compound	symmetry	system	method	remark	result
reaction Rh(acac)(CO)2* → Rh(CH3C(O)CHC(CH2)O)(CO)2* + H* on Rh(211) precovered with 1.7 acac per nm²	-	1.78 nm² cell, acac: acetylacetonate	harmonic transition-state theory on rev-vdW-DF2	this method missed its lab check on clean surfaces' barriers; may be too fast, as any rise to the separated fragments isn't counted	log10 of the forward rate constant in s⁻¹ (200 °C) 2.6; log10 of the forward rate constant in s⁻¹ (300 °C) 4.1; log10 of the forward rate constant in s⁻¹ (400 °C) 5.3
clean (11-20) surface of the 4H polytype of SiC	-	C atom (in C4H12NSi; bonded to 3 H and Si; one of 2 alike) of reacted SiMe3(NMe2) (split into C4H12NSi (on C and Si) and CH3 (on Si)), coverage 0.93 per nm²	r2SCAN on r2SCAN+rVV10 geometries	other products may be lower	Bader charge of C (ground state) -0.71 e; Bader charge of C (with the core hole, counting its charge) -1.42 e; adsorbate's gain of Bader electrons with the core hole (which overstates the charge transfer) 0.21
the product complex of the gas-phase ligand exchange SiH(N(CH3)2)3 + Al(CH3)3 → SiH(CH3)(N(CH3)2)2 + Al(N(CH3)2)(CH3)2	-	singlet	PBE0-D3(BJ)//ωB97X-D3(BJ)	not checked against measurements	enthalpy at 298 K relative to the separated reactants -113.1 kJ/mol
beta-Si3N4	P63/m	interstitial Rh, charge 0, spin 1/2, about C1 symmetry, nucleus: N with 3 Si at 1.75 Å, 2.58 Å from the atom with the most spin	DD-PBE0 on HSE06 geometries	-	isotropic ¹⁴N hyperfine coupling a 7.31 MHz; axial ¹⁴N hyperfine coupling b (A∥ = a + 2b) 1.51 MHz; quadrupole coupling eQVzz/h of ¹⁴N -1.63 MHz; net spin on the atom (in its Voronoi cell) 0.029 electrons
monoclinic HfO2	P21/c	N_i-Ti_Hf associate, net spin 0 μB at charge +1 and 1 μB at charge 0, in a metastable form at charge +1	DD-r2SCAN	one charge is never the lowest (negative U)	transition level above valence band (+1/0) 2.03 eV; transition level below conduction band (+1/0) 4.55 eV
MgO	-	point defect Zn_Mg, charge +1, spin 1/2, about D2h symmetry, nucleus: Mg with 6 O at 2.07 to 2.13 Å, 2.13 Å from the atom with the most spin, mean of 4 alike	r2SCAN on HSE06 geometries	-	net spin on the atom (in its Voronoi cell) -0.003 electrons
vapor-phase conversion of NbH2F3 and AlH3 into NbH3F2 and AlH2F by exchange of ligands	-	-	ωB97X-D3(BJ)	-	Nb-F distance (reacting bond in the first reactant) 1.86 Å; Nb-F Mayer bond order (reacting bond in the first reactant) 0.97; Hirshfeld charge on the Nb in the first reactant 0.95 e; Al-H distance (reacting bond in the second reactant) 1.59 Å; Al-H Mayer bond order (reacting bond in the second reactant) 0.95; Hirshfeld charge on the Al in the second reactant 0.49 e
the gas-phase protolysis MoCl3F + HF → MoCl2F2 + HCl	-	-	transition-state theory with Eckart tunneling on CCSD(T)//ωB97X-D3(BJ)	the same calculation in ωB97M-V missed its lab check on rates; its basis overbinds saddles with such heavy atoms, so the barrier is probably too low	log10 of the rate constant in cm³ molecule⁻¹ s⁻¹ (100 °C, high-pressure limit) -19.4; log10 of the rate constant in cm³ molecule⁻¹ s⁻¹ (200 °C, high-pressure limit) -18.0; log10 of the rate constant in cm³ molecule⁻¹ s⁻¹ (300 °C, high-pressure limit) -17.1; log10 of the rate constant in cm³ molecule⁻¹ s⁻¹ (400 °C, high-pressure limit) -16.4
Ta_2 on clean rutile TiO2(110)	-	lowest form found, unreacted with the surface	DFT (PBEsol)	the same calculation in r2SCAN+rVV10 missed its lab check; rests on an intact structure that is metastable against reacting with the surface; depends on the slab's thickness	energy per atom relative to the bulk metal 1.85 eV; binding energy per atom against free atoms (positive if bound) 7.08 eV
a-In-Zn-O (cation ratio In:Zn = 1:1)	-	O atom (bonded to 2 In and 2 Zn; 3.45 Å from the defect) at an O vacancy holding one H (charge +1; as H on metal; the missing O was bonded to 1 In and 3 Zn; nearest metals In at 1.8 Å, Zn at 2.1 Å, Zn at 2.3 Å, Zn at 3.1 Å and Zn at 3.3 Å)	HSE06 on r2SCAN geometries	such values missed their lab check; a learned potential made the glass; includes a lasting rearrangement of the glass	quadrupole coupling C_Q of ¹⁷O 2.78 MHz
Si(100)-(2×1) surface with all dimers doubly occupied by H (one per dimer atom)	-	one impact of a neutral 25 eV Kr atom, incident along the normal, aimed at a point 0.1 Å from the highest Si atom, on a line that passes 0.58 Å from H 1.4 Å above the top and 0.10 Å from Si at the top, slab at 0 K	r2SCAN+rVV10 on r2SCAN geometries	not checked against measurements; not converged with the k-mesh; one trajectory, not a mean	lasting energy change (of the relaxed slab and whatever left it, at rest, over the untouched slab and the free projectile) 7.89 eV
amorphous HfO2 on an amorphous In3GaZn2O8 substrate	-	O atom (bonded to 1 Al at 1.88 Å, 1 Zn at 1.94 Å and 1 In at 2.11 Å; bonded to the added Al; 1.3 Å into the amorphous In3GaZn2O8 from the interface) at Al on In's site with added H (charge +1; 0.6 Å into the amorphous In3GaZn2O8 from the interface) in a stack	r2SCAN ΔSCF on HSE06 geometries	atoms' shifts narrowly missed their lab check; one small model of the interface	core-level O 1s binding-energy shift (relative to the mean line inside the amorphous In3GaZn2O8 without the defect) -0.04 eV
Sb_3 on Ru(0001) with 1 ML of H in fcc hollows	-	lowest form found, unreacted with the surface	DFT (PBEsol)	the same calculation in r2SCAN+rVV10 missed its lab check	binding energy per atom against free atoms (positive if bound) 3.67 eV
(OH + H)/Ge(100)-(2×1) (one pair per dimer, all OH on one side of the row)	-	Cl atom (bonded to Ge of the surface; accepting an H bond from O) of reacted Cl2 (split into Cl (on Ge) and Cl (with no bond to the surface)), coverage 0.78 per nm²	PBEsol ΔSCF on r2SCAN+rVV10 geometries	other products may be lower	core-level Cl 2p3/2 binding energy (from the vacuum level of the adsorbate-free surface, calibrated to one measured line) 203.36 eV
reactant complex of the gas-phase protolysis MoH2(EtCp)2 + HCl → MoH(EtCp)2Cl + H2	-	singlet	ωB97X-D3(BJ)	-	Mo-H distance (bond that the reaction breaks) 1.68 Å; Mo-H Mayer bond order (bond that the reaction breaks) 0.80; H-Cl distance (bond that the reaction breaks) 1.32 Å; H-Cl Mayer bond order (bond that the reaction breaks) 0.86; Mo-Cl distance (bond that the reaction forms) 3.91 Å; Mo-Cl Mayer bond order (bond that the reaction forms) 0.05
zincblende ZnS	F-43m	V_Zn-V_S associate, in its lowest form at each charge	r2SCAN meta-GGA	not checked against measurements	lowest principal value of the elastic dipole (positive if it expands the crystal) (charge 0) 0.1 eV; middle principal value of the elastic dipole (positive if it expands the crystal) (charge 0) 2.5 eV; highest principal value of the elastic dipole (positive if it expands the crystal) (charge 0) 2.5 eV
Te-doped diamond (Fd-3m) with [Te] = 5.5×10²¹ cm⁻³ (3.12 at.% on C sites)	-	periodic array of neutral dopants, at the undoped r2SCAN lattice, site symmetry 3m, no spin-orbit coupling	HSE06 on r2SCAN geometries	not checked against measurements; another form is close in energy, and other methods may prefer it	shift on doping of the lowest level into which the valence band edge splits 0.103 eV; spectral weight of the lowest level into which the valence band edge splits 55 %; shift on doping of the second-lowest level into which the valence band edge splits 0.221 eV; spectral weight of the second-lowest level into which the valence band edge splits 28 %
unfunctionalized TiC(100)	-	ordered monolayer of the thiol C6H6S (R-SH → RS* + ½ H2, R = phenyl), 3.57 molecules per nm², 1 per cell	rev-vdW-DF2	-	mean number of bonds to the surface 3 per molecule; bond length from the molecule's S to the surface's C 1.83 Å; mean bond length from the molecule's S to the surface's Ti 2.54 Å
InP	-	V_In-P_In associate, charge 0, spin 1/2, about Cs symmetry, nucleus: P with 4 P at 2.18 to 2.27 Å, part of the defect, 6.6 Å from the atom with the most spin	r2SCAN on HSE06 geometries	a lower, rearranged state exists; the isotropic part lacks core polarization	isotropic ³¹P hyperfine coupling a -3.58 MHz; axial ³¹P hyperfine coupling b (A∥ = a + 2b) 0.36 MHz
HfSi2	Cmcm	self-supporting film (orientation (110), thickness 1.18 nm), 20 atomic layers, both faces Si-terminated and cut 0.38 Å above the next Si layer, 300 K, current along [001]	r2SCAN meta-GGA	not checked against measurements	ballistic conductance per width (Fermi level shifted by -0.2 eV) 5.01 G₀/nm; ballistic conductance per width (Fermi level shifted by -0.1 eV) 4.31 G₀/nm; ballistic conductance per width (Fermi level shifted by +0.1 eV) 4.99 G₀/nm; ballistic conductance per width (Fermi level shifted by +0.2 eV) 4.63 G₀/nm
yttrium and tungsten co-doped tetragonal-phase HfO2 (P42/nmc), at 12.5% and 6.25% of cation sites, respectively	-	stress-free, one quasi-random Hf26Y4W2O64 cell	r2SCAN+rVV10	this method missed its lab check; the tetragonal cell is distorted, and is tetragonal only on average	energy relative to the polar Pca21 phase -0.8 meV per formula unit
(-111)-oriented monoclinic ZrO2 after surface hydroxylation (4.5 × 10¹⁴ OH/cm² in bridging sites)	-	surface O atom (bonded to H and Zr, and to Al of the adsorbate; 0.8 Å above the adsorbate-free surface's top heavy atom) beside intact adsorbed AlCl3, coverage 0.75 per nm²	HSE06 ΔSCF on r2SCAN+rVV10 geometries	its lab check passed, but had no case like this; a bond of the surface opens	core-level O 1s binding energy (from the vacuum level of the adsorbate-free surface, calibrated to one measured line) 536.80 eV; core-level O 1s binding-energy shift (relative to the substrate's own line) 2.17 eV
TS of the ligand exchange TiI4(g) + Ga(CH3)3(g) → Ti(CH3)I3(g) + Ga(CH3)2I(g)	-	singlet path, step 1 of 2	ωB97X-D3(BJ)	-	magnitude of the imaginary frequency 72 cm-1; total Hirshfeld charge on the first reactant's atoms 0.15 e
bare a-Al2O3	-	surface O atom (bonded to 2 Al; 2.8 Å below the adsorbate-free surface's top heavy atom) beside reacted acetylacetone (enol) (split into C5H7O2 (on Al) and H (on O)), coverage 0.90 per nm²	HSE06 ΔSCF on r2SCAN+rVV10 geometries	one small patch, and a learned potential made the glass; other products may be lower	core-level O 1s binding energy (from the vacuum level of the adsorbate-free surface, calibrated to one measured line) 536.10 eV; core-level O 1s binding-energy shift (relative to the substrate's own line) -0.73 eV
Ir(111) (clean)	-	band of the umbrella of CH3 bonded to Ir (one mode per cell) at the reacting site after the step SiMe3* → SiMe2* + Me* (earlier: SiMe3(NMe2) dissociates at its bond to NMe2), 1.0 nm² cell	DFT (PBEsol)	such values missed their lab check in r2SCAN+rVV10; the product may have lower forms	harmonic wavenumber 1131 cm-1
CH3CH* → CH3* + CH* on Si/Ti-terminated Ti5Si3(0001)	-	-	rev-vdW-DF2	not checked against measurements; the program warned about an electronic state	reaction energy (each species adsorbed separately) -0.85 eV
V_O near the SiO2/GaN interface on the polar faces of GaN	-	1.1 Å into the amorphous SiO2 from interface 2, the N face, (000-1), of GaN against SiO2, total charge 0, reaction: Si-Si + a free H atom → Si• + H-Si, or a bridge of H	HSE06 + transition-state theory with a kT/h prefactor	one path at one site in one model; not checked against measurements	log10 of the zero-point-corrected forward rate per second (at 125 °C) 2.8; log10 of the zero-point-corrected forward rate per second (at 400 °C) 7.1; log10 of the zero-point-corrected reverse rate per second (at 125 °C) -7.9; log10 of the zero-point-corrected reverse rate per second (at 400 °C) 0.9
GaSe multilayer of 4 layers with stacking sequence AbbA, CaaC, AbbA, BccB	-	sites lettered from the bottom, anions in capitals	rev-vdW-DF2	not checked against measurements	lattice constant (fixed at the lone layer's) 3.783 Å; electrostatic potential step (vacuum above minus below) -23.7 mV; out-of-plane 2D polarization (positive upward) -0.210 pC/m
amorphous Ga-Zn oxide (Ga:Zn = 1:1)	-	O atom (neighbours Ga at 1.84 Å (which has 4 O), Ga at 1.86 Å (4 O), Zn at 1.98 Å (4 O)), defect-free, quenched sample 7, 1 eV broadening, energy scale calibrated to ZnO's measured peak	r2SCAN with a full core hole	such values missed their lab check; a learned potential made the glass	onset of the O K-edge absorption (where the cross-section reaches 0.25 Mb) 532.89 eV; centroid of the O K-edge absorption (over 528 to 548 eV) 538.70 eV; peak energy of the O K-edge absorption (1st of 2 peaks) 534.6 eV; peak energy of the O K-edge absorption (2nd of 2 peaks) 536.8 eV
Ag(111) (clean surface)	-	surface Ag atom (bonded to H and 9 Ag, and to N of the adsorbate; 0.1 Å above the adsorbate-free surface's top heavy atom) beside the adsorbed product of the step N2H4 → NHNH2* + H* (N2H4 dissociates at a bond to H), coverage 0.87 per nm²	r2SCAN on r2SCAN+rVV10 geometries	the product may have lower forms	Bader charge of Ag (ground state) 0.20 e; Bader charge of Ag (with the core hole, counting its charge) 0.65 e
pre-reaction minimum on the gas-phase Sc(N(CH3)2)3 + O → Sc(CH3NCH2)(N(CH3)2)2 + OH abstraction pathway	-	triplet	r2SCAN-D4//ωB97X-D3(BJ)	not checked against measurements	enthalpy at 298 K relative to the separated reactants -281.6 kJ/mol
AlN(10-10), with one OH on each top Al and one H on each top N	-	etch step *NH + HF(g) → F (on 1 Al) + *NH-H (HF splitting its H-F bond), 0.93 nm² cell	transition-state theory on ωB97M-V//r2SCAN+rVV10	not checked against measurements; the surface is metastable, as it has a lower form	log10 of the rate of crossing the barrier in s⁻¹ (from the gas at 1 Torr, per free site, 250 °C) -9.5; log10 of the rate of crossing the barrier in s⁻¹ (from the gas at 1 Torr, per free site, 600 °C) -4.9; log10 of the rate constant of crossing the barrier in s⁻¹ (from the adsorbed state, 25 °C) -18.8; log10 of the rate constant of crossing the barrier in s⁻¹ (from the adsorbed state, 250 °C) -5.5; log10 of the rate constant of crossing the barrier in s⁻¹ (from the adsorbed state, 600 °C) 1.5